Computed values

formula  case  theory  remark  q for all EF within the Si band gap [e]
Si dangling bond (backed by three Si) with added F near the interface of nitrided SiO2 on Si(001)  1.4 Å deep in Si, measured from interface 1  HSE  one site in one model; shallow levels aren't counted; a lower structure may be missing  0.00
a Si dangling bond (backed by two N and one O) with P in place of the Si near the interface of Si4O5N2 on Si(001)  1.9 Å into the amorphous Si4O5N2 from interface 1  HSE  one site in one model; shallow levels aren't counted  0.00
near-interface Si dangling bond (two Si neighbors and one O neighbor) in the HfO2/nitrided SiO2 gate stack on Si(001)  0.4 Å above the lower Si(001)/SiO2 interface, in the Si, interface 4  r²SCAN  one site in one model; shallow levels aren't counted  0.00